Calculated properties

compound & system & theory & remark & result \\
\hline
the aqueous oxidation of the Si-Si bond of Si(SiH3)F2-SiH3 (a cluster model of silicon) by H2O2 & no further explicit waters, etchant at 1 mol/L, one-step oxidation & ωB97M-V/SMD//B3LYP-D4 & this method missed its lab check; a closed shell was kept, though an open one is lower; probably too high, as this functional overestimates saddles with a long O-O bond & Gibbs energy of the transition state relative to the separated reactants (2 Si-O bonds form, Si-Si breaks, O-O breaks and H transfer, 25 °C) 137.4 kJ/mol \\
the aqueous oxidation of the Ge-Ge bond of GeH(GeH3)2-GeH3 (a cluster model of germanium) by H2O2 & 3 further explicit waters, etchant at 1 mol/L, one-step oxidation & LC-ωPBE-D3(BJ)/SMD//B3LYP-D4 & this method missed its lab check & Gibbs energy of the transition state relative to the separated reactants (2 Ge-O bonds form, Ge-Ge breaks and O-O breaks, 25 °C) 200.0 kJ/mol \\
the aqueous oxidation of the Ge-H bond of GeH2(GeH3)-H (a cluster model of germanium) by H2O2 with NH3 & 3 further explicit waters, etchant at 1 mol/L, its parts already together, one-step oxidation & ωB97M-V/SMD//B3LYP-D4 & this method missed its lab check; probably too high, as this functional overestimates saddles with a long O-O bond & Gibbs energy of the transition state relative to the separated reactants (Ge-O forms, H-O forms, Ge-H breaks, O-O breaks and H transfer, 25 °C) 160.1 kJ/mol \\
cleavage of the Ge–H bond in the SiGe cluster model GeH$_2$(SiH$_3$)-H by aqueous F⁻ & 1 M etchant, +3 explicit H2O, direct reaction, no adduct formed & ωB97M-V/SMD//B3LYP-D4 & this method missed its lab check & Gibbs energy of the transition state relative to the separated reactants (Ge-F forms, Ge-O forms, Ge-H breaks and H transfer, 25 °C) 169.9 kJ/mol \\